Simulation summary

r²SCAN gives the Mg-Zr-Ru-Rh compound MgZrRuRh [F-43m] a volume of 16.1 Å³/atom.

r²SCAN+rVV10 gives cesium iron titanium sulfide (Cs2FeTiS4) [Fddd] a ΔEf of -1.40 eV/atom.

r²SCAN+rVV10 predicts that manganese chromium telluride (MnCr3Te8) [R-3m] has a Mn magnetic moment of 3.50 Bohr magnetons and a Cr magnetic moment of 2.97 Bohr magnetons.

r²SCAN gives the Tm-Au-Al compound TmAuAl [Pnma] a bulk modulus K of 109 GPa.

r²SCAN predicts that the Mg-Zr-Rh compound MgZrRh [Pnma] has a ⟨q_Bader⟩(Mg) of 1.49 e, a ⟨q_Bader⟩(Zr) of 1.38 e and a ⟨q_Bader⟩(Rh) of -2.87 e.

r²SCAN gives titanium aluminum carbide (Ti2Al4C5) [R-3m] an absorptive part ε2 of the interband dielectric function averaged from 800 to 2500 nm of 11.

r²SCAN predicts that Hf4GaPN2 [P-6m2] has a position of the reflectivity dip of 490 nm and a reflectance R(λ_dip) of 51 %.

r²SCAN gives strontium palladium gallium silicide (SrPdGa2Si) [Imm2] a magnitude of CQ(Pd) of 52.9 MHz, a highest-frequency Pd NQR line of 15.7 MHz, a principal EFG component Vzz at the Si site of -1.73 ×10²¹ V/m² and a quadrupole asymmetry parameter for silicon of 0.42.

r²SCAN predicts that Ca4Cu5Sn3 [Cm] has a computed E_gap of 0.00 eV.

r²SCAN+rVV10 predicts that MgSnGeCl6 [P4_2nm] has a number of electrons in occupied 3p states per Cl atom of 5.5 and an occupied Cl 3p band centre relative to the VBM of -2.97 eV.

r²SCAN+rVV10 shifted to the HSE06 gap predicts that TlAuBr2 [C2/m] has an E_onset (direct absorption, α = 1/μm) of 3.42 eV, a computed absorption onset energy minus bandgap of 0.48 eV, an E_onset (direct absorption, α = 10/μm) of 3.82 eV, an α at 589 nm (direct transitions only) of 0.00 per μm and an ideal PCE at 0.5 μm absorber thickness (direct transitions only) of 1.5 %.

r²SCAN gives the La-Pd-Bi compound LaPd9Bi2 [P4/mmm] an absorption cross section per particle volume (C_abs/V) for a small sphere immersed in water, 400 to 700 nm of 14 μm²/μm³ and an absorption cross section per particle volume (C_abs/V) for a small sphere immersed in water, 700 to 1350 nm of 4.4 μm²/μm³.

r²SCAN+rVV10 gives rubidium lead thulium chloride (RbPbTmCl6) [P312] a minimum Tm–Cl interatomic distance of 2.60 Å, a minimum Pb–Cl interatomic distance of 2.88 Å and a minimum Rb–Cl interatomic distance of 3.24 Å.

r²SCAN+U predicts that sodium europium copper fluoride (NaEuCu2F8) [I422] has an energy above the ground-state hull of 0.0 meV atom⁻¹ and a D_calc of 5.01 g cm⁻³.

r²SCAN gives La2Co3Ni [R-3m] a mean Bader atomic volume of lanthanum of 19.8 Å3, a mean Bader atomic volume of cobalt of 15.1 Å3 and a mean Bader atomic volume of nickel of 15.7 Å3.

r²SCAN predicts that strontium copper oxide (Sr16Cu8O23) [P-1] has a pressure coefficient of the band gap dE_g/dP of 5.6 meV/GPa, a computed dE_g/d ln V of -0.56 eV, a logarithmic derivative of the magnetic moment with respect to volume of 0.20 and a bulk modulus B of 101 GPa.